Simulation summary

formula; case; method; remark; energy above the polar orthorhombic phase (Pca2_1) [meV per formula unit]
tetragonal (P42/nmc) ZrO2 with Mg on 6.25% of the cation sites and W on 6.25% of the cation sites; stress-free, one quasi-random Zr28Mg2W2O64 cell; DFT (PBEsol); "the same calculation in r2SCAN+rVV10 missed its lab check; the tetragonal cell is distorted, and is tetragonal only on average"; 10.8
antipolar orthorhombic (Pbca) Hf0.75Zr0.25O2 with Sr on 3.12% of the cation sites and compensating vacancies on 1.56% of the O sites; stress-free, one quasi-random Hf23Zr8SrO63 cell; r2SCAN+rVV10; not checked against measurements; -19.7
monoclinic Hf0.5Zr0.5O2 (P21/c) alloyed with La and W at 12.5% and 6.25% of the metal sites, respectively; 0 GPa, Hf13Zr13La4W2O64 quasirandom supercell, single configuration; HSE06 on r2SCAN+rVV10 geometries; "not checked against measurements; the monoclinic phase is strongly distorted"; -56.6
t-phase HfO2 (space group P42/nmc) with 3.12 cation% Ca and 3.12 cation% Mo; 0 GPa, Hf30CaMoO64 quasirandom supercell, single configuration; r2SCAN+rVV10; this method missed its lab check; 45.7
magnesium-doped tetragonal Hf0.75Zr0.25O2 (space group P42/nmc) with Mg on 6.25% of its cation sites and compensating vacancies on 3.12% of its O sites; 0 GPa, Hf23Zr7Mg2O62 quasirandom supercell, single configuration; DFT (PBEsol); "the same calculation in r2SCAN+rVV10 missed its lab check; the tetragonal cell is distorted, and is tetragonal only on average"; 4.1
Hf0.5Zr0.5O2 in the monoclinic P21/c phase, anion-doped with S on 1.56% of anion sites; 0 GPa, Hf16Zr16O63S quasirandom supercell, single configuration; DFT (PBEsol); not checked against measurements; -57.1
non-polar orthorhombic (Pbcn) HfO2 with Sr on 6.25% of the cation sites and compensating vacancies on 3.12% of the O sites, with the dopants filling adjacent cation planes in turn, normal to the polar phase's c axis; Hf30Sr2O62 supercell, zero stress; DFT (PBEsol); not checked against measurements; 81.5
antipolar orthorhombic Hf0.5Zr0.5O2 (space group Pbca) with substitutional magnesium at 3.12% of cation sites, charge-compensating vacancies at 1.56% of O sites and uncompensated vacancies at another 1.56% of O sites; 0 GPa, Zr16Hf15MgO62 quasirandom supercell, single configuration; DFT-LDA; not checked against measurements; -9.6
monoclinic ZrO2 (P21/c) alloyed with La and W at 6.25% and 3.12% of the metal sites, respectively; 0 GPa, Zr29La2WO64 quasirandom supercell, single configuration; DFT (PBEsol); not checked against measurements; -32.2
Hf0.5Zr0.5O2 + 6.25 at.% Ge + 6.25 at.% Ce (cation basis), orthorhombic Pbca, antipolar; 0 GPa, Hf14Zr14Ge2Ce2O64 quasirandom supercell, single configuration; r2SCAN+rVV10; not checked against measurements; 8.3
ZrO2 + 6.25 at.% Sc + 3.12 at.% Mo (cation basis), orthorhombic Pbca, antipolar; 0 GPa, Zr29Sc2MoO64 quasirandom supercell, single configuration; DFT (PBEsol); not checked against measurements; -8.3
Ba-Nb co-doped Pbcn HfO2 (3.12 cat.% Ba, 6.25 cat.% Nb); 0 GPa, Hf29Nb2BaO64 quasirandom supercell, single configuration; r2SCAN meta-GGA; not checked against measurements; 2.6